| Formula | Space group | System | Method | Remark | Result |
|---|---|---|---|---|---|
| CoSi2 | Fm-3m, #225 | free-standing (100) nanofilm (thickness 0.71 nm), conduction along [001] at 300 K, ordered array of 7.1 chlorine adatoms per nm² on the upper face of 5 atomic layers ending in silicon on both sides | r2SCAN | not checked against measurements | width-normalised ballistic conductance for a chemical potential shift of -0.2 eV 7.59 G₀/nm; width-normalised ballistic conductance for a chemical potential shift of -0.1 eV 7.06 G₀/nm; width-normalised ballistic conductance for a chemical potential shift of +0.1 eV 6.85 G₀/nm; width-normalised ballistic conductance for a chemical potential shift of +0.2 eV 6.94 G₀/nm |
| MoP | P-6m2 | free-standing 0.83 nm diameter [2-1-10] nanowire, 12 atoms per repeat, as Mo6P6 | r2SCAN | - | bond deficit of the ideal cut normalised to the bulk bond count (r_cut = 2.94 Å) 28 %; fraction of atoms with CN < CN_bulk in the ideal bulk-truncated structure 83 % |
| amorphous SiO2 with 4.1 OH per nm² | - | reaction O-H* + Ru(acac)3 → O-Ru(acac)2* + Hacac (Ru(acac)3 = tris(acetylacetonato)ruthenium) at a full inhibitor layer of (dimethylamino)trimethylsilane (bound by SiMe3(NMe2) + H* → SiC3H9* + C2H7N; 2.8 per nm²), less one molecule per cell,, 1.45 nm² cell | rev-vdW-DF2//r2SCAN+rVV10 | not checked against measurements; one patch of a glass that a learned potential made; the slab has a lower form | reaction energy from the separated reactants to the adsorbed products 0.36 eV; E(separated products) − E(separated reactants) 0.63 eV |
| vacuum-separated Hf0.5Zr0.5O2 (101) slab containing 5 cation planes and constructed from the non-centrosymmetric orthorhombic structure (space group Pca2_1) | - | clean slab, c as the polar axis, Hf layers alternating with Zr layers | r2SCAN+rVV10 | not checked against measurements; includes the effect of the field from its faces' net charge; it may have no barrier to the lower form; only metastable | slab energy in excess of the bulk crystal divided by the total area of both surfaces 2.115 J m-2; excess energy over the monoclinic bulk crystal (space group P21/c) 1010.1 meV per cation; E − E_min (E_min: lowest energy found for this film) 25 meV per cation |
| rutile-phase TiO2 with 1 substitutional Te on the Ti sublattice per 16-formula-unit supercell | - | stress-free, space group Fmm2, the ideal rutile cell's axes a ≤ b | LDA | not checked against measurements; functionals disagree on how polar it is; undoped rutile TiO2 comes out much too soft; includes local shifts around the defects | average polar displacement of Ti along a 0.002 angstrom; average polar displacement of Ti along b 0.002 angstrom; c component of the average Ti polar displacement 0.000 angstrom; ionic polarisation using formal charges 0.9 μC cm⁻² |
| WO3 | P2_1/c, #14 | interstitial lithium (Li_{i}) | r2SCAN | - | Bader charge of the Li atom in charge state +1 0.93 e |
| InGaZnO4 in the amorphous state | - | Ga atom (bonded to 5 O at 1.86 to 2.17 Å), quenched sample no. 8, free of defects | HSE06 on r2SCAN geometries | such values missed their lab check; a learned potential made the glass | ⁷¹Ga quadrupolar coupling constant C_Q -22.7 MHz |
| amorphous In-Ga-Zn-O (In:Ga:Zn = 3:1:1) | - | O atom (of a hydroxyl; neighbours In at 2.12 Å (which has 7 O), In at 2.18 Å (6 O); H at 0.992 Å; 0.99 Å from the defect) at interstitial H (charge +1; as a hydroxyl; nearest metals In at 2.4 Å, In at 2.8 Å, Zn at 2.8 Å, In at 2.8 Å and In at 2.9 Å) | r2SCAN | not checked against measurements; a learned potential made the glass; without the cell's charged background, about 0.2 eV higher per unit of positive charge; with the core hole its sign may differ | initial-state ΔBE(O 1s) vs. the O mean in the defect-free film 0.46 eV; ΔE_B(O 1s, initial state) with respect to the same site in the defect-free cell 0.99 eV |
| SiMe3(OMe) adsorbed on hydroxylated monoclinic HfO2(-111), with 2.3 terminal OH and 2.3 bridging OH per nm² | - | intact molecule, surface coverage 0.76 nm^-2 | RPBE-D3//r2SCAN+rVV10 | not checked against measurements; at best metastable, as a reacted form is lower in r2SCAN+rVV10 | adsorption energy E_ads (negative = exothermic) -1.07 eV |
| complex of one oxygen vacancy and 2 hydrogen atoms near the a-Al2O3/a-SiO2 interface | - | at a depth of 1.2 Å in amorphous Al2O3 from interface 1 | HISS | one site in one model; a nearby site is lower; a lower state of another sort isn't counted; the same calculation in HSE06 missed its lab check | thermodynamic charge-state transition energy (+2/0) measured from the valence band top of amorphous Al2O3 3.95 eV |
| magnesium on the indium site near the interface of a-HfO2 on a-In2O3 | - | at a depth of 3.0 Å in amorphous In2O3 from interface 1 | HISS | one site in one model; includes a wider rearrangement of the stack; the same calculation in HSE06 missed its lab check | thermodynamic charge-state transition energy (+1/-1) measured from the valence band top of amorphous In2O3 1.77 eV |
| gaseous AlMe2(NMe3) | - | name: dimethyl(trimethylamine)aluminium | ωB97M-V without VV10//ωB97X-D3(BJ) | not checked against measurements | mean static electronic polarisability 18.2 Å^3 |
| the gas-phase reaction AlH2(OiPr) → AlH + iPrOH | - | - | ωB97M(2)//PBE0-D3(BJ) | not checked against measurements | enthalpy change of the reaction at 298 K 251.1 kJ mol⁻¹ |
| cation–anion codoped Pca2₁ HfO2 (Nb on 6.25% of cation sites, N on 3.12% of anion sites) | - | stress-free, Hf30Nb2O62N2 SQS supercell, one configuration | r2SCAN | not checked against measurements | Hill bulk modulus, B_H 216 GPa; Hill-averaged shear modulus 116 GPa |
| Ru(0001) slab with an ordered (2×2) overlayer of O adatoms in threefold hcp positions (¼ monolayer) | - | N atom (bonded to 2 C and Zr; one of 2 alike) of intact adsorbed ZrCp(NMe2)3, areal coverage of 0.99 per square nanometer | PBEsol ΔSCF on r2SCAN+rVV10 geometries | not checked against measurements; the hole is probably overscreened in this small cell | N 1s XPS chemical shift vs. N bonded to 2 C and Zr in gas-phase CpZr[N(CH3)2]3 (adsorbate-free surface work function added) 0.31 eV |
| In-Zn-O in the amorphous phase (In:Zn at. ratio 1:5) | - | O atom (bonded to 1 In and 3 Zn; 3.01 Å from the defect) at an O vacancy holding one H (charge +1; as H on metal; the missing O was bonded to 4 Zn; nearest metals Zn at 1.8 Å, Zn at 1.8 Å, Zn at 2.4 Å, Zn at 2.9 Å and Zn at 3.1 Å) | r2SCAN | such values missed their lab check; a learned potential made the glass | NQCC C_Q for ¹⁷O -2.92 MHz; asymmetry η_Q of the quadrupole coupling tensor 0.68 |